{"compound": "AuSrAs", "space_group": "#194", "system": "neutral Sr vacancy defect (Vac_Sr), 24-atom cell, μ_i = μ_i(pure element)", "method": "r2SCAN+D4", "remark": "doubtful", "defect formation energy [eV]": 4.18}
{"compound": "GaPtMg2O6", "space_group": "#146", "system": "neutral O vacancy defect (Vac_O) (site 2 of 2), 40-atom cell, μ_i = μ_i(pure element)", "method": "r2SCAN+D3(BJ)", "defect formation energy [eV]": 2.19}